DFT results

compound	symmetry	case	method	remark	engineering tensile strain at the peak stress [%]
Re	P63/mmc	in tension along [2-1-10], other stresses relaxed	RPBE	not checked against measurements; in r2SCAN the structure is unstable, or nearly so, even before it's strained; the structure may change to another form before the highest stress; earlier instabilities weren't tested	14.2
NiGe	Pnma, no. 62	MnP prototype, b < a < c setting, [001] tensile loading, other stresses relaxed to zero	RPBE	not checked against measurements	10
ScN	Fm-3m, no. 225	under [110] uniaxial tensile stress	RPBE	not checked against measurements; in r2SCAN an instability sets in before the peak	27.5